Simulation summary

Compound & Space group & Case & Functional & Remark & Result \\
\hline
B6As & R-3m & neutral As-on-B antisite (next to 6 B), 56-atom cell, As-rich & revTPSS & doubtful: it includes the strain energy of another functional's geometry & defect formation energy 4.29 eV \\
In₅PAs₃Sb & Cm, monoclinic & neutral As vacancy (V_As) (site 2 of 3), 30-site supercell & GGA-PBEsol & - & calculated gap between filled and empty levels 0.000 eV \\
SrBiS₂F & P4/nmm, tetragonal & - & rev-vdW-DF2 & - & energy of formation -1.95 eV per atom \\
WGeSi & I4mm, tetragonal & Sn substituting for Ge (Sn_Ge), sublattice concentration 1/9 & GGA-PBEsol & - & density of states within about 0.4 eV of the Fermi level 0.201 states/eV per atom \\